DFT results

Task: estimate the rev-vdW-DF2 result for SiSSe (Ima2, No. 46).
Answer: energy relative to the C2/m phase 3.06 meV/atom

Task: estimate the DFT-LDA result for BeCsAs (P6̄m2, No. 187) (remark: doubtful: it includes the strain energy of another functional's geometry).
Answer: energy relative to the C2/m phase 81.78 meV/atom

Task: estimate the optPBE-vdW result for wolframite-type NbGaO₄.
Answer: energy relative to the C2/m phase -0.65 meV/atom

Task: estimate the PBEsol+D3(BJ) result for Ga₂O₃ (R3m, No. 160) (remark: doubtful: it includes the strain energy of another functional's geometry).
Answer: energy relative to the C2/m phase 52.02 meV/atom

Q: What does r2SCAN meta-GGA give for LiO (Pnma, No. 62)?
A: The energy relative to the C2/m phase is -10.66 meV/atom.